- ZnSc2S4 (space group Fd-3m), Li on Zn's site: DD-RSH-CAM (0/-) level relative to the valence band maximum 0.05 eV, (0/-) level's depth below the conduction band minimum 1.98 eV
- silver tetrathioarsenate (Ag$_{3}$AsS$_{4}$) (space group Pmn2$_{1}$), F dopant on a S site (F$_{S}$), Wyckoff position 2a (0, 0.1, 0.61): r2SCAN with HSE06 band edges (remark: further charges may be stable) (+/-) level relative to the valence band maximum 0.83 eV, (+/-) level's depth below the conduction band minimum 0.73 eV
- YZnPO (space group R-3m), P on O's site: HSE06 (0/-) level relative to the valence band maximum 0.02 eV, (0/-) level's depth below the conduction band minimum 2.02 eV
- Ga$_{4}$CdAs$_{4}$Se (space group R3m), C dopant on an As site (C$_{As}$), Wyckoff position 3a (0, 0, 0.85): HSE06 (0/-) level relative to the valence band maximum 0.04 eV, (0/-) level's depth below the conduction band minimum 1.07 eV
- Ag2Al2Se3S (space group No. 5), Ce replacing Ag: r2SCAN with HSE06 band edges (2+/+) level relative to the valence band maximum 1.72 eV, (2+/+) level's depth below the conduction band minimum 0.78 eV, (+/0) level relative to the valence band maximum 2.25 eV, (+/0) level's depth below the conduction band minimum 0.25 eV
- BaAl$_{2}$P$_{4}$O$_{14}$ (space group P-1), N dopant on an O site (N$_{O}$), atomic position 2i: 0.32, 0.37, 0.24: r2SCAN with HSE06 band edges (2+/+) level relative to the valence band maximum 0.52 eV, (2+/+) level's depth below the conduction band minimum 6.96 eV, (+/0) level relative to the valence band maximum 0.89 eV, (+/0) level's depth below the conduction band minimum 6.59 eV, (0/-) level relative to the valence band maximum 3.23 eV, (0/-) level's depth below the conduction band minimum 4.25 eV
- Ga$_{2}$ZnGeN$_{4}$ (space group I-42m), vacancy on the Ge sublattice (V$_{Ge}$): r2SCAN with HSE06 band edges (remark: further charges may be stable) (4+/3+) level relative to the valence band maximum 0.45 eV, (4+/3+) level's depth below the conduction band minimum 2.54 eV, (3+/2+) level relative to the valence band maximum 0.62 eV, (3+/2+) level's depth below the conduction band minimum 2.37 eV, (2+/+) level relative to the valence band maximum 1.12 eV, (2+/+) level's depth below the conduction band minimum 1.87 eV
- 2H-aluminium nitride, Ag interstitial (Ag$_{i}$): r2SCAN with HSE06 band edges (0/-) level relative to the valence band maximum 4.88 eV, (0/-) level's depth below the conduction band minimum 0.72 eV